First-principles data

Compound & Space group & Method & Result \\
\hline
Ag2RhY3 & P-3m1 & r²SCAN & principal EFG component V_zz at the Rh site -2.01 ×10²¹ V/m²; EFG asymmetry (Rh) 0.00; principal EFG component V_zz at the Ag site -1.06 ×10²¹ V/m²; EFG asymmetry (Ag) 0.00 \\
Sn3IrS8 & R-3m & r²SCAN+rVV10 & formation energy per atom -0.48 eV atom⁻¹ \\
NbSrSbO6 & P-31c & HSE & theoretical minimum direct energy gap 4.53 eV; theoretical E_g (with SOC) 4.43 eV; theoretical minimum vertical band gap in the presence of SOC 4.51 eV \\
HfTeSe4 & P2/m & r²SCAN+rVV10 shifted to the HSE06 gap & refractive index at 589 nm nearly parallel to a* 3.77; refractive index at 4° from [001] at a wavelength of 589 nm 5.26; refractive index n along [010] at λ = 589 nm 5.80 \\
Ca2H4F13As & P4_322 & r²SCAN & As 4s electron count per atom (filled states) 0.6; centre of gravity of the occupied As 4s states with respect to the top of the valence band -8.87 eV; As 4p electron count per atom (filled states) 0.9; centre of gravity of the occupied As 4p states with respect to the top of the valence band -5.13 eV; H 1s electron count per atom (filled states) 0.3; centre of gravity of the occupied H 1s states with respect to the top of the valence band -4.89 eV \\
GaCrF3 & P-1 & r²SCAN+U+rVV10 & effective mass of electrons at an angle of 3° to [110] 0.20 mₑ; effective mass of electrons at an angle of 5° to [011] 6.0 mₑ; effective mass of electrons at an angle of 20° to [1−11] 13 mₑ \\
FeCo2Se4 & C2/m & r²SCAN & theoretical bandgap energy 0.00 eV \\
Ba2Cd2As3 & C2/m & r²SCAN+rVV10 & elastic constant C46 -2.6 GPa \\
C30H14CuF8O4 & P-1 & r²SCAN+rVV10 & principal EFG component V_zz at the Cu site 4.00 ×10²¹ V/m²; EFG asymmetry (Cu) 0.74; Cu quadrupolar coupling constant C_Q (absolute value) 21.3 MHz; Cu NQR frequency ν_NQR (highest line) 11.6 MHz \\
ThSO6H2 & Pnma & r²SCAN & K_0 53 GPa \\
IrW5Ta6 & Immm & r²SCAN & Ta 5d electron count per atom (filled states) 4.0; Ta 5d-band center vs. E_F (occupied states) -2.51 eV; W 5d electron count per atom (filled states) 5.0; W 5d-band center vs. E_F (occupied states) -2.22 eV; Ir 5d electron count per atom (filled states) 7.8; Ir 5d-band center vs. E_F (occupied states) -3.82 eV \\
InNb14Ti & P4/mmm & r²SCAN & optical reflectivity R at 450 nm 54 %; optical reflectivity R at 550 nm 58 %; optical reflectivity R at 633 nm 66 %; optical reflectivity R at 650 nm 67 % \\